First-principles data

| formula | space group | system | theory | remark | result |
|---|---|---|---|---|---|
| SnSi$_5$ | I$\bar{4}$m2 | +1.5% uniaxial strain along [001] | revPBE0 | - | calculated direct band gap 1.679 eV |
| Pb$_5$Be$_2$S$_4$Se$_3$ | R3m | - | GGA-PBEsol | - | calculated band gap E$_g$ 0.00 eV |
| SrMgZnGa2 | I-4m2 | at 4 GPa | r²SCAN | - | a-axis length 4.298 Å; unit cell dimension c 11.08 Å; crystal density 5.141 g/cc; mean distance to the closest neighbouring atom 2.703 Å; distance from strontium to the closest atom in its first coordination shell 3.282 Å; longest Sr bond length in the first coordination shell 3.506 Å |
| Cd3SSeTe | Cm, No. 8 | - | GGA-PBEsol | - | bulk modulus K 51 GPa |
| ordered GaP$_{0.6}$As$_{0.4}$ | Imm2 | - | GGA-PBEsol | without LO-TO splitting | highest optical phonon frequency at Γ 376 cm^-1 |
| Rb2YSbTe4 | P2/m | - | GGA-PBEsol | - | modulus of rigidity (Hill average) 16.70 GPa; Hill-averaged Young's modulus 42.08 GPa; Poisson's ratio ν$_H$ in the Hill approximation 0.260; aggregate compressional wave velocity V$_P$ 3.176 km s⁻¹; transverse elastic wave velocity in the polycrystal 1.808 km s⁻¹ |
| ZrTe$_2$ | R$\bar{3}$m | at 3 GPa | rVV10 | - | average DOS within approximately ±0.2 eV of the Fermi level 0.330 states/eV per atom; Fermi-surface average of v$_F$ 5.387 10⁵ m/s |
| ordered ZrS$_{1.75}$Te$_{0.25}$ | R3m | on the lattice of Sn4S7Te | PET-OMat-S (machine-learned potential) | without LO-TO splitting | highest optical phonon frequency at Γ 311 cm^-1 |